formula	space group	case	theory	remark	result
Ni₂Al₃	P-3m1, #164	suspended (10-10)-oriented film, 1.11 nm in thickness,, 10-atomic-layer slab, Al termination on both surfaces, 300 K, current ∥ [1-210]	PBEsol on rescaled r2SCAN geometries	not checked against measurements	ballistic conductance per unit width 6.95 G₀/nm; ballistic conductance per unit area 0.486 ×10¹⁵ S/m²; conductance per unit cross section relative to bulk in the ballistic limit 0.815; conductivity relative to bulk at the same constant relaxation time 0.748
PdSi	Pnma	free-standing 1.21 nm thick (010) film, 7 atomic layers, 300 K, current along [100]	DFT-r2SCAN	not checked against measurements	ballistic conductance per unit width 8.80 G₀/nm; ballistic conductance per unit area 0.565 ×10¹⁵ S/m²; conductance per unit cross section relative to bulk in the ballistic limit 0.933; conductivity relative to bulk at the same constant relaxation time 0.604
Ta₂N	P-3m1, #164	suspended (10-10)-oriented film, 0.44 nm in thickness,, 5 atomic planes thick, tantalum outermost on each side, initially 0.89 Å from the tantalum plane beneath, conduction along [1-210] at 300 K	PBEsol + non-self-consistent spin-orbit coupling on rescaled r2SCAN geometries	not checked against measurements	ballistic conductance per unit width at E − E_F = -0.2 eV 8.88 G₀/nm; ballistic conductance per unit width at E − E_F = -0.1 eV 8.38 G₀/nm; ballistic conductance per unit width at E − E_F = +0.1 eV 5.32 G₀/nm; ballistic conductance per unit width at E − E_F = +0.2 eV 4.99 G₀/nm
PtAl₂	Fm-3m, #225	suspended (110)-oriented film, 0.42 nm in thickness,, conduction along [001] at 300 K, 2 atomic planes thick	RPBE on rescaled r2SCAN geometries	not checked against measurements	ballistic conductance per unit width at E − E_F = -0.2 eV 4.86 G₀/nm; ballistic conductance per unit width at E − E_F = -0.1 eV 5.02 G₀/nm; ballistic conductance per unit width at E − E_F = +0.1 eV 5.64 G₀/nm; ballistic conductance per unit width at E − E_F = +0.2 eV 4.65 G₀/nm